DFT results

Q: What does dielectric-dependent PBE0 give for the amorphous Hf2Pr2O7/GaN heterojunction (remark: a learned potential made the glass; 4f levels left out)?
A: The calculated insulator band gap is 5.47 eV.